Compound; Symmetry; Theory; Result
V5C2; C2/c; r²SCAN; ρ × λ (worst axis) 36.6 ×10⁻¹⁶ Ω m²
CaAl2Ge2O8; P-3; r²SCAN; effective mass of electrons 0.46 m_0
Sr2RhGa; R3m; r2SCAN+rVV10; "shear modulus of elasticity 9.4 GPa; Young's modulus (Y) 25.6 GPa; Poisson ratio 0.36; D_calc 4.46 g/cm3; bulk modulus −V(∂P/∂V) 26.5 GPa; A^U 2.7"
ScZr3Zn8; R3m; r²SCAN; "scandium 3d occupation number per atom 2.2; normalized first moment of the occupied Sc 3d projected density of states about EF -1.24 eV; zirconium 4d occupation number per atom 3.6; normalized first moment of the occupied Zr 4d projected density of states about EF -1.53 eV; zinc 3d occupation number per atom 9.9; normalized first moment of the occupied Zn 3d projected density of states about EF -7.36 eV"